First-principles data

compound, system, method, remark, ΔE_ads (negative means binding) [eV]
WF6 adsorbed on the bare (111) facet of Rh, associative (non-dissociative) adsorption at 1.01 nm⁻², vdW-DF2, the same calculation in r2SCAN+rVV10 missed its lab check, 0.09